Calculated properties

Co2Ni5Pt5 (No. 12); r²SCAN; saturation magnetization: 0.77 T; spin polarisation at the Fermi level: -66 %
CsLi2Cu2Br6 (P-1); r2SCAN+rVV10; saturation magnetization: 0.040 T; spin polarisation at the Fermi level: -100 %
MnAl(HPO4)2(OH)·6H2O (No. 2); r2SCAN+U+rVV10; saturation magnetization: 0.20 T
Fe4Pd15Zn (No. 123); r²SCAN; saturation magnetization: 0.73 T; spin polarisation at the Fermi level: -40 %
Mg8Mn (No. 139); r²SCAN; saturation magnetization: 0.25 T; spin polarisation at the Fermi level: -12 %
EuCr2F12 (P-1); r2SCAN+U+rVV10; saturation magnetization: 0.59 T; spin polarisation at the Fermi level: 100 %
MoCrAs2 (Pmc21); r²SCAN; saturation magnetization: 0.37 T; spin polarisation at the Fermi level: 40 %
BeHf (No. 63); r²SCAN; saturation magnetization: 0.11 T; spin polarisation at the Fermi level: -28 %